Ca on Al's site next to interstitial H in α-Al2O3 (R-3c) (charge -1, spin 1/2, about C1 symmetry, nucleus: O with 3 Al at 1.81 to 1.93 Å, 1 H at 1.98 Å and 1 Ca at 2.08 Å, 1.98 Å from the atom with the most spin) was studied in HSE (remark: this charge is never the stable one), where its Fermi contact hyperfine coupling a_iso of ¹⁷O equals -52.2 MHz, its ¹⁷O dipolar hyperfine coupling T (A∥ = a_iso + 2T) equals -9.45 MHz, its C_Q(¹⁷O) equals 3.65 MHz, its η equals 0.60, its site spin magnetisation (Voronoi-cell integration) equals 0.053 electrons and its local s-channel spin population (PAW-sphere projection) equals 0.006 electrons.
A Cu interstitial defect adjacent to Y on the Hf site (Cuᵢ–Y_{Hf}) in monoclinic hafnium(IV) oxide (P2₁/c) (charge -1, spin 1/2, about C1 symmetry, nucleus: O with 1 Cu at 1.97 Å and 3 Hf at 2.12 to 2.16 Å, 1.97 Å from the atom with the most spin) was studied in HSE (remark: this charge is never the stable one), where its Fermi contact hyperfine coupling a_iso of ¹⁷O equals -30.2 MHz, its ¹⁷O dipolar hyperfine coupling T (A∥ = a_iso + 2T) equals -12.0 MHz, its C_Q(¹⁷O) equals -1.61 MHz, its η equals 0.68, its site spin magnetisation (Voronoi-cell integration) equals 0.072 electrons and its local s-channel spin population (PAW-sphere projection) equals 0.004 electrons.